Calculated properties

compound & space group & case & theory & remark & top zone-centre optical mode [1/cm] \\
\hline
Zr3Ti3C4 & No. 5 & - & DFT (PBEsol) & without LO-TO splitting & 666 \\
YRu2P2 & I4/mmm & - & SevenNet-0 (machine-learned potential) & without LO-TO splitting & 323 \\
MnZnSn & No. 129 & in the MnZnGe lattice & DFT (PBEsol) & without LO-TO splitting & 319 \\
HfPt2Si2 & No. 139 & in the HfNi2Si2 lattice & DFT (r2SCAN) & without LO-TO splitting & 785 \\
Al5PSb4 & No. 160 & - & PET-OMat-S (machine-learned potential) & without LO-TO splitting & 410 \\
RuCuBi2O6 & No. 146 & under an applied pressure of 4 GPa & DFT (PBEsol) & not the ground state; without LO-TO splitting & 601 \\
Hf3NbC4 & No. 47 & - & DFT (r2SCAN) & without LO-TO splitting & 685 \\
Li3TaSe3S & No. 8 & - & DFT (r2SCAN) & without LO-TO splitting & 408 \\
Al4Te3SeAt4 & No. 1 & under an applied pressure of 2 GPa & r2SCAN+D3(BJ) & without LO-TO splitting & 399 \\
VIrGe & No. 216 & - & PET-OMat-S (machine-learned potential) & without LO-TO splitting & 226 \\
Pb3Sn3SeS5 & No. 8 & under biaxial strain of -0.75% in the (100) plane & DFT (PBEsol) & without LO-TO splitting & 224 \\
titanium ditelluride (TiTe2) & No. 160 & - & DFT-LDA & without LO-TO splitting & 274 \\
Rh2In2Sn & P-3m1 & -1.5% biaxial strain in the (0001) plane & HSEsol & without LO-TO splitting & 221 \\
L12 NbRu3 & - & uniaxial [001] strain of +1% & DFT (r2SCAN) & without LO-TO splitting & 201 \\
Al2Te2ClBr & No. 8 & - & r2SCAN+D3(BJ) & without LO-TO splitting & 525 \\
Y3AgGa2 & No. 123 & - & DFT (PBEsol) & without LO-TO splitting & 167 \\